Ag2InGaO4 [#164], antisite In on the Ag sublattice by r2SCAN with HSE06 band edges (remark: further charges may be stable) => transition level above valence band (+2/+1) 0.90 eV, transition level below conduction band (+2/+1) 0.85 eV, transition level above valence band (+1/0) 1.25 eV, transition level below conduction band (+1/0) 0.50 eV